Simulation summary

formula; space group; method; calculated energy band gap [eV]
WGeO4; P4/mmm; DFT-LDA; 0.00